Calculated properties

aqueous [Bi(NH2OH)(H2O)7]³⁺, dodecahedral, singlet, ligand bound by 1 O on N, protonated at amine N; ligand, in any protonation state: hydroxylamine | B3LYP-D4/C-PCM with 12 explicit outer waters | mean bond length from Bi to the ligand's O on N: 2.250 Å | mean bond length from Bi to water: 2.591 Å | number of hydrogen bonds donated to the outer waters: 16 | number of hydrogen bonds accepted from the outer waters: 5